DFT results

Within HSE06, IrRhCo₂ in I4̄m2, No. 119 is found to have a calculated band gap of 0.00 eV. PuGa2 in Fd-3m was studied in PBEsol, where its calculated band gap equals 0.00 eV. NaCuP₆O₁₆ in C2/m, No. 12 was studied in DSH, where its calculated band gap equals 6.97 eV. Within HSE06+D3(BJ), a free-standing 2D crystal of Zr₂SSe₂Te in Cm, No. 8 (1 ML) is found to have a calculated band gap of 0.47 eV. FeCo₂Pd₂ in P1̄, No. 2 was studied in SOGGA, where its calculated band gap equals 0.00 eV. Within HSE06, the Ta₂Mo₃(101) surface in P4/mmm, No. 123 (12.5-Å-thick slab) is found to have a calculated band gap of 0.00 eV. A thin (110)-oriented layer of SrCd₂ (≈11 Å thick, Cd → Zn substitution at the outermost Cd sites) was studied in HSE12, where its calculated band gap equals 0.00 eV. The (010) surface of Mg3HfTi2N6 in C2/m (4.6 Å film) was studied in HSEsol, where its calculated band gap equals 1.13 eV.